First-principles data

- Bi3Au2CuCa6 (Immm, no. 71): hybrid DFT (HSE06) (remark: doubtful: it includes the strain energy of another functional's geometry) Ca2AuBi–Ca2CuBi mixing energy (Fm-3m endmembers as reference) -0.746 meV per atom